First-principles data

PBEsol run on beta-Si3N4 in P63/m, started as P63 finished: E − E(P63/m) = 0.00 meV per atom